formula	case	functional	remark	log10 of the reactive uptake coefficient at 300 °C, excluding site blocking by the layer
Ru(acac)2(CO)₂(ads) → Ru(CH₃C(O)CHC(CH₂)O)(acac)(CO)₂(ads) + H(ads) on O-precovered Ru(0001) (7.5 O/nm²)	1.59 nm² cell, acac: acetylacetonate	harmonic transition-state theory on RPBE//rev-vdW-DF2	any barrier to entering the layer is left out; may be too fast, as any rise to the separated fragments isn't counted	-25.3